DFT results

We ran HSE on the (110) facet of ZnInGaO4 (zinc indium gallium oxide) (Cmcm) (top layer ZnGa, then O, from the bulk band edges) and found that its electron affinity (EA) is 4.53 eV.

When the (001) surface of Ti(CO3)2 (P21/c) (ending in half a plane of O over C, from the bulk band edges) is calculated with HSE, the electron affinity (EA) is 5.22 eV.

When the (11-1) facet of Rb2C6O4Br2·2H2O (P21/c) (top layer Br (out of BrH), then a half-occupied layer of Rb2O2, H (out of BrH) and OH, from the bulk band edges) is calculated with HSE, the electron affinity (EA) is 3.00 eV.

When the (100) facet of Cr1 O7 P2 Sr1 (P21/c) (top layer Sr, then O, from the bulk band edges) is calculated with HSE, the electron affinity (EA) is -0.54 eV.

When the (001) surface of BaLu2O4 (Pnma) (ending in O over BaO, from the bulk band edges) is calculated with HSE, the electron affinity (EA) is 0.95 eV.

We ran HSE on the (101) facet of SrSc2O4 (strontium scandium oxide) (Pnma) (top layer a half-occupied layer of O, then Sc, from the bulk band edges) and found that its electron affinity (EA) is 1.75 eV.

We ran r²SCAN on the (010) facet of La4Ga2O9 (lanthanum gallium oxide) (P21/c) (top layer 2 Ga, then 2 O, a half-occupied layer of O, 2 O and 2 La, from the bulk band edges) and found that its electron affinity (EA) is 1.67 eV.

We ran HSE on the (101) facet of HgBeTe2 (mercury beryllium telluride) (I-42d) (top layer a half-occupied layer of Te, then Hg, from the bulk band edges) and found that its electron affinity (EA) is 3.90 eV.

When the (33-1) facet of Mg2HgTe3 (magnesium mercury telluride) (Cc) (top layer Mg2HgTe3, then Mg2HgTe3, from the bulk band edges) is calculated with HSE, the electron affinity (EA) is 3.89 eV.

When the (10-1) surface of YAsP4 (P21/m) (ending in As (out of YAs) over Y (out of YAs) and 2 P, from the bulk band edges) is calculated with r²SCAN, the electron affinity (EA) is 4.57 eV.

When the (001) surface of AgCu2AsS4 (I-42m) (ending in half a plane of Cu over 2 S, from the bulk band edges) is calculated with HSE, the electron affinity (EA) is 4.23 eV.

When the (10-1) surface of Na6Be8O11 (P-1) (ending in Na over Na and O, from the bulk band edges) is calculated with r²SCAN, the electron affinity (EA) is -1.04 eV.

We ran r²SCAN on the (010) surface of SnGeO4 (Cmmm) (ending in O over SnGeO2, from the bulk band edges) and found that its electron affinity (EA) is 6.22 eV.

When the (110) facet of As1 Mg1 P1 Sn1 (Cc) (top layer a half-occupied layer of As, then Mg, As and Sn, from the bulk band edges) is calculated with r2SCAN+rVV10, the electron affinity (EA) is 3.34 eV.

We ran HSE on the (01-120) facet of ordered ZnSe0.8S0.2 (R3m) (top layer Zn5Se4S, then Zn5Se4S, from the bulk band edges) and found that its electron affinity (EA) is 3.83 eV.

When the (101) facet of ordered MgTe0.5Se0.5 (I-42d) (top layer a half-occupied layer of Te, then Mg, from the bulk band edges) is calculated with HSE, the electron affinity (EA) is 3.36 eV.

When the (021) facet of mullite-type Bi2Al4O9 (top layer O, then AlO, from the bulk band edges) is calculated with HSE, the electron affinity (EA) is 2.92 eV.

We ran r²SCAN on the (001) facet of X2-Er2SiO5 (top layer Er, then O, O, O, Er and 2 O, from the bulk band edges) (remark: 4f levels left out) and found that its electron affinity (EA) is 0.67 eV.

We ran r2SCAN+rVV10 on the (10-11) surface of Na3InCl6 (P-31c) (ending in Cl over Na, from the bulk band edges) and found that its electron affinity (EA) is 3.03 eV.

When the (10-14) facet of Ba6Y2W3O18 (barium yttrium tungsten oxide) (R-3m) (top layer Ba, then O, from the bulk band edges) is calculated with r²SCAN, the electron affinity (EA) is 1.58 eV.

When the (11-20) facet of CaAgSb (calcium silver antimonide) (P63mc) (top layer CaAgSb, then CaAgSb, from the bulk band edges) is calculated with r2SCAN+rVV10, the electron affinity (EA) is 3.25 eV.

We ran HSE on the (211) facet of B1 C4 Cu1 N4 (P-43m) (top layer 2 N, then 2 C (out of 3 C), CuBCN and 2 N, from the bulk band edges) and found that its electron affinity (EA) is 3.62 eV.

We ran r2SCAN+rVV10 on the (11-20) facet of Y2AgAuS4 (yttrium silver gold sulfide) (P-6m2) (top layer Y2AgAuS4, then Y2AgAuS4, from the bulk band edges) and found that its electron affinity (EA) is 3.40 eV.

When the (310) surface of quadruple perovskite CaCu3Mn4O12 (Im-3) (ending in Cu (out of Cu2Mn2) over 3 O, from the bulk band edges) is calculated with HSE, the electron affinity (EA) is 5.10 eV.

When the (001) surface of Sr4Hf3SnO12 (P-1) (ending in Sr2O2 over 2 O and HfSn, from the bulk band edges) is calculated with HSE, the electron affinity (EA) is -0.77 eV.

When the (10-1) surface of YRuO4 (P21/c) (ending in Y over RuO, from the bulk band edges) is calculated with r²SCAN, the electron affinity (EA) is 4.52 eV.

We ran HSE on the (010) facet of La2Fe2S5 (lanthanum iron sulfide) (Cmc21) (top layer FeS2, then S, from the bulk band edges) and found that its electron affinity (EA) is 3.96 eV.

When the (10-10) facet of ferroelectric BaAl2O4 (top layer Ba4O4, then O, from the bulk band edges) is calculated with r²SCAN, the electron affinity (EA) is 0.33 eV.

When the (10-10) facet of 2H-Si (top layer Si, then Si, from the bulk band edges) is calculated with r²SCAN, the electron affinity (EA) is 4.11 eV. As measured, Si (cubic, Fd-3m) has an electron affinity of 4.05 eV.

We ran r2SCAN+rVV10 on the (010) facet of HgZn2Se3 (mercury zinc selenide) (Cc) (top layer HgZnSe, then Se, from the bulk band edges) and found that its electron affinity (EA) is 4.97 eV.

We ran HSE on the (10-10) facet of Na2PtC2 (sodium platinum carbide) (P-3m1) (top layer Na, then PtC2, from the bulk band edges) and found that its electron affinity (EA) is 2.46 eV.

We ran HSE on the (311) facet of VIrGe (vanadium iridium germanide) (F-43m) (top layer a half-occupied layer of Ir, then V, from the bulk band edges) and found that its electron affinity (EA) is 3.21 eV.